DFT results

| Compound | Space group | Case | Theory | Remark | Result |
|---|---|---|---|---|---|
| NiRuS4 | P21/c | native nickel interstitial (Ni(i)) | r2SCAN meta-GGA | with the framework broken | binding energy of a single interstitial Ni atom -2.02 eV |
| Zr4C3N | R-3m | nickel interstitial (Ni(i)) | r2SCAN meta-GGA | - | binding energy of a single interstitial Ni atom -4.25 eV; V(host + one Ni atom) − V(host) 13.8 Å3; change in total magnetic moment of the cell on adding one Ni atom 0.00 μ_B |
| Zr7N8 | P-1 | interstitial Ni | r2SCAN meta-GGA | - | binding energy of a single interstitial Ni atom -0.90 eV; V(host + one Ni atom) − V(host) 2.8 Å3; change in total magnetic moment of the cell on adding one Ni atom 0.00 μ_B |
| Ni5Ge2 | P63cm | native nickel interstitial (Ni(i)) | r2SCAN meta-GGA | - | binding energy of a single interstitial Ni atom -0.30 eV; V(host + one Ni atom) − V(host) 7.3 Å3; change in total magnetic moment of the cell on adding one Ni atom 0.00 μ_B |
| YTa2N4 | Cmcm | nickel interstitial (Ni(i)) | r2SCAN meta-GGA | - | binding energy of a single interstitial Ni atom -1.21 eV; V(host + one Ni atom) − V(host) 7.2 Å3; change in total magnetic moment of the cell on adding one Ni atom 0.00 μ_B |
| Sr6Cu3N5 | P42mc | nickel interstitial (Ni(i)) | r2SCAN meta-GGA | - | binding energy of a single interstitial Ni atom -1.23 eV; V(host + one Ni atom) − V(host) 20.0 Å3; change in total magnetic moment of the cell on adding one Ni atom 0.00 μ_B |
| ScTaN2 | P63/mmc | nickel interstitial (Ni(i)) | r2SCAN meta-GGA | - | binding energy of a single interstitial Ni atom -7.05 eV; V(host + one Ni atom) − V(host) 13.6 Å3; change in total magnetic moment of the cell on adding one Ni atom 0.00 μ_B |
| Sr3Mg4Si4 | Immm | nickel interstitial (Ni(i)) | r2SCAN meta-GGA | - | binding energy of a single interstitial Ni atom -0.74 eV; V(host + one Ni atom) − V(host) 17.3 Å3; change in total magnetic moment of the cell on adding one Ni atom 0.00 μ_B |
| BaNb7O9 | P4/mmm | nickel interstitial (Ni(i)) | r2SCAN meta-GGA | - | binding energy of a single interstitial Ni atom -3.88 eV; V(host + one Ni atom) − V(host) 7.7 Å3; change in total magnetic moment of the cell on adding one Ni atom 1.06 μ_B |
| Hf2Al4C5 | R-3m | nickel interstitial (Ni(i)) | r2SCAN meta-GGA | - | binding energy of a single interstitial Ni atom -1.29 eV; V(host + one Ni atom) − V(host) 4.6 Å3; change in total magnetic moment of the cell on adding one Ni atom 1.7 μ_B |
| Hf2AlN MAX phase | P63/mmc | nickel interstitial (Ni(i)) | r2SCAN meta-GGA | - | binding energy of a single interstitial Ni atom 0.56 eV; V(host + one Ni atom) − V(host) 5.7 Å3; change in total magnetic moment of the cell on adding one Ni atom 0.00 μ_B |
| Y2HfN3 | Immm | nickel interstitial (Ni(i)) | r2SCAN meta-GGA | with the framework broken | binding energy of a single interstitial Ni atom -4.64 eV |
| Ta2Ge | Pnma | interstitial Ni | DFT-LDA | - | binding energy of a single interstitial Ni atom -1.77 eV; V(host + one Ni atom) − V(host) 13.1 Å3; change in total magnetic moment of the cell on adding one Ni atom 0.00 μ_B |
| HoNi2Al5 | Immm | native nickel interstitial (Ni(i)) | r2SCAN meta-GGA | 4f moments left out | binding energy of a single interstitial Ni atom -0.40 eV; V(host + one Ni atom) − V(host) 10.9 Å3; change in total magnetic moment of the cell on adding one Ni atom 0.00 μ_B |
| TiAs | P63/mmc | interstitial Ni | r2SCAN meta-GGA | - | binding energy of a single interstitial Ni atom 0.06 eV; V(host + one Ni atom) − V(host) 7.7 Å3; change in total magnetic moment of the cell on adding one Ni atom 0.00 μ_B |
| MgCd2Se2S | Cmc21 | nickel interstitial (Ni(i)) | r2SCAN+rVV10 | - | binding energy of a single interstitial Ni atom -1.93 eV; V(host + one Ni atom) − V(host) 9.7 Å3; change in total magnetic moment of the cell on adding one Ni atom 0.00 μ_B |
| Sc4Bi3Te | Cmmm | nickel interstitial (Ni(i)) | r2SCAN+rVV10 | - | binding energy of a single interstitial Ni atom 0.08 eV; V(host + one Ni atom) − V(host) 9.0 Å3; change in total magnetic moment of the cell on adding one Ni atom 0.00 μ_B |
| Mg2C3 | C2/m | nickel interstitial (Ni(i)) | r2SCAN meta-GGA | - | binding energy of a single interstitial Ni atom -2.39 eV; V(host + one Ni atom) − V(host) 18.4 Å3; change in total magnetic moment of the cell on adding one Ni atom 0.00 μ_B |
| orthorhombic NiSi | Pnma | native nickel interstitial (Ni(i)) | r2SCAN meta-GGA | - | binding energy of a single interstitial Ni atom -0.63 eV; V(host + one Ni atom) − V(host) 13.3 Å3; change in total magnetic moment of the cell on adding one Ni atom 0.00 μ_B |
| SrHfO3 | Pnma | interstitial Ni | r2SCAN meta-GGA | - | binding energy of a single interstitial Ni atom -3.84 eV; V(host + one Ni atom) − V(host) 10.3 Å3; change in total magnetic moment of the cell on adding one Ni atom 0.00 μ_B |
| Ti5TaC5 | C2/m | nickel interstitial (Ni(i)) | r2SCAN meta-GGA | - | binding energy of a single interstitial Ni atom -2.38 eV; V(host + one Ni atom) − V(host) 8.5 Å3; change in total magnetic moment of the cell on adding one Ni atom 0.00 μ_B |
| BaDyFe4O7 | P1 | interstitial Ni | r2SCAN+U | with the framework broken | binding energy of a single interstitial Ni atom -2.64 eV |
| IrGe4 | P3121 | interstitial Ni | r2SCAN meta-GGA | - | binding energy of a single interstitial Ni atom -0.40 eV; V(host + one Ni atom) − V(host) 9.5 Å3; change in total magnetic moment of the cell on adding one Ni atom 0.00 μ_B |
| TiVC | I-42d | nickel interstitial (Ni(i)) | GGA-PBEsol | - | binding energy of a single interstitial Ni atom -0.89 eV; V(host + one Ni atom) − V(host) 6.8 Å3; change in total magnetic moment of the cell on adding one Ni atom 0.00 μ_B |